Calculated properties

Compound	Space group	Case	Functional	Remark	Result
amorphous SiO₂ surface bearing 4.1 OH groups per nm²	-	reaction O-H* + Ru(C6H6)(chd) → O-Ru(C6H6)(chd·H)* (Ru(C6H6)(chd) = (benzene)(1,3-cyclohexadiene)ruthenium) at a full inhibitor layer of (dimethylamino)trimethylsilane (bound by SiMe3(NMe2) + H* → SiC3H9* + C2H7N; 2.8 per nm²), less one molecule per cell,, 1.45 nm² supercell, gas pressure 10 Pa	transition-state theory on ωB97M-V//r²SCAN+rVV10	not checked against measurements; an unconfirmed saddle; one patch of a glass that a learned potential made; the slab has a lower form; with estimated vibrations	Arrhenius activation energy of the reaction from the adsorbed state at 250 °C 1.27 eV; log10 k_fwd (k_fwd in s⁻¹, adsorbed reactant) at 250 °C 0.3; log10(k_−1/s⁻¹) for the reverse step at 250 °C 7.5; base-10 logarithm of the per-site forward rate in s⁻¹ at 250 °C, assuming no reverse reaction -6.7
orthorhombic CaSi	Cmcm	Si excess of 0.2 at.%	RPBE + transition-state theory with r²SCAN vibrations	the same calculation in r2SCAN missed its lab check on diffusion in compounds; a lower path may exist	Ea of the net-transport (non-tracer) diffusivity of Ca along a at 300 °C 0.91 eV; log₁₀ of the a-axis Ca diffusivity for net mass transport (not the tracer diffusivity) in cm²/s at 100 °C -18.0; log₁₀ of the a-axis Ca diffusivity for net mass transport (not the tracer diffusivity) in cm²/s at 300 °C -13.7; log₁₀ of the a-axis Ca diffusivity for net mass transport (not the tracer diffusivity) in cm²/s at 400 °C -12.5
hexagonal Hf	P6₃/mmc	Al diffusion via vacancies, substitutional on the Hf site, paired with V_Hf	PBEsol on r²SCAN geometries	not checked against measurements	activation energy for migration within the (001) plane 1.04 eV; upper limit on the migration energy for diffusion in all three dimensions 1.17 eV; highest transition-state energy among the impurity hops, referenced to the ground-state impurity–vacancy complex 1.04 eV; solute–vacancy binding enthalpy at 0 K (positive when the pair is bound) 0.00 eV
Al substituting for Cu at the (112)[1-10] symmetric tilt grain boundary in θ-CuAl2	-	one antisite atom per 0.83 nm²	r2SCAN	not checked against measurements; the fracture surfaces are metastable	Rice-Wang change in reversible work of separation per antisite atom (negative if embrittling), antisite atom at its energetically preferred site on either cleaved surface -0.45 eV; change in the work of separation per unit area, antisite atom at its most stable site on either fracture surface -0.09 J m⁻²; surface segregation energy E_seg^surf relative to the antisite in bulk CuAl₂, antisite at its most stable site on either fracture surface (negative if bound) -0.65 eV